With PBEsol+DMFT at 600 K, paramagnetic, we obtain for MgAlCrO4 in Imma (double counting: following, kelvin: 600) a paramagnetic DFT+DMFT gap of 3.2 eV, a max. long-lived local moment mz (DMFT, PM phase) of 2.9 μ_B and a largest single-axis instantaneous local moment from dynamical mean-field theory of 3.08 μ_B.
With r2SCAN, we obtain for rhodochrosite (MnCO3) a largest atom-resolved magnetic moment of 4.26 μ_B, a Js of 0.00 T and an energy of the lowest non-ferromagnetic order relative to the ferromagnetic state of -20 meV per magnetic atom. Measurements on it find an ordered moment of 5 μB (calcite, for Mn).
With r2SCAN+rVV10, we obtain for NaMn2AlO6 in C2/m an incompressibility of 90 GPa.
With r2SCAN+rVV10, we obtain for CuScWCl7 in P-1 a net magnetization of 0.0 μB per atom.
Calculations on FeRuF6 in P-1 with PBE+U yield a net magnetization of 0.0 μB per atom.
With r2SCAN+U, we obtain for CdFeVO5 in C2/c a net magnetization of 0.0 μB per atom.
Calculations on K2CoH5 in Fmm2 with r2SCAN yield a net magnetization of 0.0 μB per atom.
Calculations on BiTeF in P6_3mc with r2SCAN with spin-orbit coupling yield a r2SCAN+SOC band gap of 0.57 eV.
Calculations on RbAuSe3 in C2/c with r2SCAN+rVV10 yield a computed band gap of 0.4 eV.
Calculations on La2CeO5 in Pnma with r2SCAN yield an atomic volume of 17 A^3/atom.
Calculations on ordered In0.5Al0.5Sb in P-4m2 with r2SCAN+rVV10 yield a modulus of rigidity (G) of 27 GPa and an elastic modulus of 68 GPa.
With r2SCAN, we obtain for La2Cu6Zn11 in R-3m an E_form of -0.2 eV atom⁻¹.
With r2SCANh, we obtain for LaMoN3 in R3c an E_form of -1.1 eV atom⁻¹.
Calculations on CaAl2Si2-type BaMg2As2 with G0W0 with spin-orbit coupling yield a computed band gap of 2.0 eV.
Calculations on SrLa3Co3C3 in Pmmm with r2SCAN yield an atomic volume of 21 A^3/atom.
Calculations on Cs2GeTe3 in C2/m with HSE06 yield a computed band gap of 1.3 eV.
Calculations on CuF3 in R-3c with r2SCAN+rVV10 yield a net magnetization of 0.0 μB per atom.
With r2SCAN, we obtain for LiCrB4 in P6/mmm an atomic volume of 8 A^3/atom.
Calculations on Rb3NiF6 in C2/m with r2SCAN+U (remark: the magnetic order is undecided) yield a net magnetization of 0.0 μB per atom.
With r2SCAN, we obtain for Na7Cu2F11 in P-1 a computed band gap of 1.9 eV.
With r2SCAN, we obtain for Cs2CaNiCl6 in P-6m2 an E_form of -2.1 eV atom⁻¹.
Calculations on Au2InAl2 in P-3m1 with r2SCAN yield a crystallographic density Dx of 9.49 g/cm^3, a signed distance to the hull of all other phases (positive above) of 96 meV atom⁻¹, a cohesive energy (E_coh) of 3.59 eV atom⁻¹ and an electronic density of states at the Fermi level N(EF) of 0.30 per eV per atom.
With r2SCAN+U, we obtain for ordered Na0.5Li0.5NiO2 in C2/m a largest atom-resolved magnetic moment of 0.98 μ_B, a Js of 0.00 T and an energy of the lowest non-ferromagnetic order relative to the ferromagnetic state of -5 meV per magnetic atom.
Calculations on La4BiO4Br in Cmmm with r2SCAN yield an atomic volume of 23 A^3/atom.